First-principles data

1. bilayer of H-MoSeTe (Se-Mo-Te from the bottom) on H-MoSeTe (Te-Mo-Se from the bottom) in AbA AbA stacking, stacking listed bottom to top, anions in uppercase: HSE06-D3(BJ) on r2SCAN+rVV10 geometries (remark: not checked against measurements; sensitive to the layer spacing, which this method didn't relax) total energy relative to the AbA BcB configuration 159.88 meV per unit cell
2. the reaction Al(CH3CH(CH2)CH3)* + H* → Al* + CH3CH(CH3)CH3* on Al/Cu-terminated η2-CuAl(001) (axes b < c < a): optB88-vdW//rev-vdW-DF2 (remark: this method puts whole depositions too far uphill) energy change of the surface reaction, each species adsorbed on its own -0.17 eV
3. hydroxylated (0001) surface of wurtzite ZnO with 5.6 bridging OH groups per nm², Cl atom (bonded to Al) of intact adsorbed AlCl3, adsorbate coverage of 0.92 per nm²: HSE06 ΔSCF on r2SCAN+rVV10 geometries (remark: not checked against measurements; the slab has an unscreened polarization field; partly dissociated, with a bond stretched by over 18%; at best metastable, as a reacted form is lower; a bond of the surface opens) Cl 2p3/2 core-level shift (CLS) from the line of Cl bound to Al in gas-phase AlCl$_{3}$ -4.68 eV
4. amorphous indium gallium zinc oxide with an atomic ratio of In:Ga:Zn = 2:1:2, O atom (neighbours In at 2.06 Å (which has 6 O), In at 2.08 Å (4 O), In at 2.16 Å (5 O)), undefected host, quenched structure no. 7, broadening width 1 eV, energies corrected to reproduce the experimental peak in ZnO: r2SCAN with half a core hole (remark: not checked against measurements; a learned potential made the glass) peak absorption cross section at the oxygen K edge (1st peak out of 3) 0.92 Mb, O K-edge XAS intensity at the top of peak 2 of 3 (as a cross section) 0.99 Mb, photoabsorption cross-section σ at the 3rd of 3 O K-edge peaks 0.84 Mb
5. amorphous indium gallium zinc oxide with an atomic ratio of In:Ga:Zn = 10:1:1, 10 O atoms (those within 4 Å of the defect) at an O vacancy (charge 0; the missing O was bonded to 3 In and 1 Ga; nearest metals Ga at 1.5 Å, In at 2.2 Å, In at 2.2 Å, In at 2.8 Å and In at 3.6 Å): DFT-r2SCAN (remark: not checked against measurements; a learned potential made the glass; the structure isn't a minimum in HSE06; includes a lasting rearrangement of the glass) initial-state contribution to the mean oxygen 1s binding-energy shift from the same atoms in the absence of the defect -0.04 eV
6. gaseous Mn(EtCp)(OH), name: (ethylcyclopentadienyl)(hydroxo)manganese: G0W0@ωB97X-D3(BJ)//ωB97X-D3(BJ) (remark: not checked against measurements) binding energy of occupied level 7, counted from the highest, with levels of like energy grouped 10.4 eV, binding energy of occupied level 8, counted from the highest, with levels of like energy grouped 10.8 eV, binding energy of occupied level 9, counted from the highest, with levels of like energy grouped 11.1 eV, binding energy of occupied level 10, counted from the highest, with levels of like energy grouped 11.8 eV, binding energy of occupied level 11, counted from the highest, with levels of like energy grouped 11.9 eV, binding energy of occupied level 12, counted from the highest, with levels of like energy grouped 12.2 eV
7. bare W(110), band of the symmetric C-H stretch of CH3 bonded to C (2 modes per cell) at the reacting site after the step Ru(dmbd)(CO)3 → Ru(dmbd)(CO)2* + CO* (dmbd = 2,3-dimethylbutadiene), 1.1 nm² cell: DFT-PBEsol (remark: not checked against measurements; the product may have lower forms) IR intensity per cell from the dynamic dipole normal to the surface 1.8 km/mol
8. Pca2₁ HfO$_{2}$ with 6.25% Sr on cation sites, compensated by vacancies on 3.12% of O sites, (111) layer, -2% biaxial strain, one quasi-random Hf$_{30}$Sr$_{2}$O$_{62}$ structure, lowest polarization-inversion path found with no constraint on the path, 32 formula units: r2SCAN+rVV10 volume per cation site at the transition state 32.77 Å^3, calculated E$_{gap}$ (at the transition state) 4.50 eV
9. R3m InGaZnO$_{4}$ with Ce substituted for 6.25% of the Ga atoms (7.7×10²⁰ cm⁻³), host crystal with unmixed Ga and Zn layers at its undoped r2SCAN lattice constants, regularly spaced neutral dopants, without spin-orbit effects: LAK on r2SCAN geometries (remark: not checked against measurements; its carriers are neither clearly free nor bound) net magnetisation per impurity atom 0.83 μB, spin magnetic moment at the Ce site 0.68 μB, spin magnetic moment on the atoms coordinating Ce -0.04 μB
10. single Ni adatom on 3%-biaxially-tensile-strained graphene: rev-vdW-DF2 (remark: the same calculation in r2SCAN+rVV10 missed its lab check on metal adatoms; the program warned about an electronic state) atomic adsorption energy with respect to the isolated atom (negative means binding) -1.873 eV
11. amorphous In-Ga oxide (In:Ga = 1:5), O atom (bonded to 2 In and 1 Ga at 1.80 to 2.14 Å), defect-free, quenched sample 5: LAK on r2SCAN geometries (remark: such values missed their lab check; a learned potential made the glass) NQCC C_Q for ¹⁷O 4.78 MHz
12. interstitial H in amorphous In-W oxide (In:W = 14:1), mean over samples: r2SCAN + transition-state theory (remark: a learned potential made the glass; the activation energy is too high, to judge by measurements on In-Ga-Zn oxides) common logarithm of the defect's effective diffusion coefficient in cm² s⁻¹, 100 °C, E$_{F}$ = E$_{C}$, trapping at charge -1 included -18.2, common logarithm of the defect's effective diffusion coefficient in cm² s⁻¹, 200 °C, E$_{F}$ = E$_{C}$, trapping at charge -1 included -14.8, common logarithm of the defect's effective diffusion coefficient in cm² s⁻¹, 300 °C, E$_{F}$ = E$_{C}$, trapping at charge -1 included -12.5, common logarithm of the defect's effective diffusion coefficient in cm² s⁻¹, 400 °C, E$_{F}$ = E$_{C}$, trapping at charge -1 included -10.9
13. LiF(100), ligand transfer F* + SiCl3(CH3) → Cl* + SiFCl2(CH3), which hands Cl to a top Li atom (originally bonded to 5 F), 1.18 nm² cell: transition-state theory on rev-vdW-DF2//r2SCAN+rVV10 (remark: r2SCAN+rVV10 missed its lab check on barriers; a lower path may exist; the products lie above the transition state) log10 r (r in s⁻¹ per free site) from the gas phase at 1 Torr, 150 °C -7.4, log10 r (r in s⁻¹ per free site) from the gas phase at 1 Torr, 250 °C -5.8, log10 r (r in s⁻¹ per free site) from the gas phase at 1 Torr, 350 °C -4.6, log10 of the unimolecular rate constant in s⁻¹ at 150 °C, adsorbed state to transition state 1.1, log10 of the unimolecular rate constant in s⁻¹ at 250 °C, adsorbed state to transition state 3.2, log10 of the unimolecular rate constant in s⁻¹ at 350 °C, adsorbed state to transition state 4.7
14. Si (Fd-3m), substitutional Zn on the Si site at the 90° Shockley partial dislocation, Burgers vector 1/6⟨112⟩, line along ⟨110⟩, glide plane (111), core structure: glide set, with the double-period reconstruction, one defect per 15.4 Å of line: dielectric-dependent r2SCAN hybrid on r2SCAN geometries (remark: the same calculation in r2SCAN missed its lab check) binding energy to the dislocation (positive = attractive) for a mid-gap Fermi level, charge state 0 at the core and -1 in the bulk 0.81 eV
15. Au(111) (clean), band of the Au-Si stretch of Si bonded to Au and three C (mixed with the skeletal bend at Si bonded to Au and three C; one mode per cell) at the reacting site after the step SiMe3(NMe2) → SiMe3* + NMe2*, cell area 1.2 nm²: r2SCAN+rVV10 (remark: not checked against measurements; the real surface's full reconstruction is left out; the product may have lower forms) IR intensity per cell from the dynamic dipole normal to the surface 10 km/mol
16. CoSi$_{2}$ (Fm-3m), chromium diffusion via vacancies, Co-site species + V_Co pair, chemical-potential range cut off by elemental precipitation or spontaneous vacancies, stability against other compounds not imposed: DFT-r2SCAN (remark: this method missed its lab check; an upper bound; diffusion in real samples may be far faster) diffusion activation energy at the equilibrium vacancy concentration under Co-rich conditions 3.58 eV, diffusion activation energy at the equilibrium vacancy concentration under Si-rich conditions 2.35 eV
17. orthorhombic perovskite PbZrO$_{3}$ (Pbam), ruthenium interstitial defect: DFT-r2SCAN (remark: a lower state may be missing; the spin is unsure) number of unpaired spins in charge state +5 3, number of unpaired spins in charge state +2 0.0, number of unpaired spins in charge state +1 1, number of unpaired spins in charge state 0 0.0, number of unpaired spins in charge state -2 0.0, number of unpaired spins in charge state -4 0.0
18. 3C-SiC (F-43m) with V on 3.12% of the Si sites (1.5×10²¹ cm⁻³), periodic array of neutral dopants, at the undoped r2SCAN lattice, site symmetry -42m, no spin-orbit coupling: LAK on r2SCAN geometries (remark: not checked against measurements; another form is close in energy, and other methods may prefer it) V character of the CBM 11 %, exchange splitting of the conduction band minimum (minority minus majority spin) 0.031 eV
19. ligand-exchange intermediate for MoF$_{5}$(g) + AlI$_{3}$(g) → MoF$_{4}$I(g) + AlFI$_{2}$(g), spin doublet, holding both the reactant bond and the product bond: ωB97M-V//ωB97X-D3(BJ) (remark: not checked against measurements) ΔH(298 K) relative to separated reactants -138.6 kJ/mol
20. zinc-blende GaAs (F-43m), complex of nitrogen at the arsenic position and tin at the gallium position, charge -1, C3v symmetry, atom: the defect's N, with 3 Ga as neighbours: DFT-r2SCAN highest local vibrational mode (LVM) frequency with only this atom allowed to move 582 cm-1, single-atom vibrational frequency along the axis of intermediate stiffness with all other atoms frozen 580 cm-1, lowest vibrational wavenumber from the single-atom partial Hessian (all other atoms frozen) 173 cm-1
21. CH$_{3}$CH(CH$_{3}$)OH* → CH$_{3}$C(CH$_{3}$)OH* + H* on Ru(0001) precovered with 11.8 F/nm², surface cell area 1.02 nm²: optB88-vdW//rev-vdW-DF2 (remark: the same calculation in rev-vdW-DF2 missed its lab check on clean surfaces' barriers; the barrier may be too high, as the path starts above the reactants' lowest state; the barrier may be too low, as DFT didn't follow the whole path; any barrier to entering the layer is left out) TS energy vs. gas-phase reactant -0.28 eV
22. α-cristobalite SiO$_{2}$(101) surface with 4.9 single silanol groups/nm², reaction O-GaMe2* + OH → O-GaMe(CH2)* + H2O (hydrogen abstraction by a radical; following O-H* + GaMe3 → O-GaMe2* + CH4; the grafted Ga is bonded to one O and one OH of the surface), 1.63 nm² supercell: transition-state theory on RPBE//r2SCAN+rVV10 (remark: not checked against measurements; a lower path may exist; depends by tenths of an eV on whether the radical is hydrogen-bonded; depends on whether the radical takes a hydrogen bond; the saddle may be that of another motion) common logarithm of the rate coefficient in s⁻¹ for reaction from the adsorbed state at T = 100 °C 11.6
23. the gas-phase oxidative addition Rh(C2H4)2(acac) + HBr → RhH(C2H4)2(acac)Br, acac: acetylacetonate: ωB97M-V//ωB97X-D3(BJ) (remark: this method missed its lab check on activation energies; part of the path wasn't followed, so the barrier may be higher) activation enthalpy at 298 K relative to the separated reactants on the singlet surface 35.1 kJ/mol
24. amorphous gallium zinc oxide with an atomic Ga:Zn ratio of 5:1, O atom (bonded to 3 Ga; 3.60 Å from the defect) at an O vacancy with one H 2.1 Å away (charge -1; as H on metal; the missing O was bonded to 3 Ga; the metals nearest to the vacant site are Ga at 1.5 Å, Ga at 1.6 Å, Ga at 2.1 Å, Ga at 3.2 Å and Zn at 3.3 Å): DFT-r2SCAN (remark: such values missed their lab check; a learned potential made the glass; metals trap two of the electrons) NQCC C_Q for ¹⁷O 5.55 MHz, asymmetry η$_{Q}$ of the quadrupole coupling tensor 0.29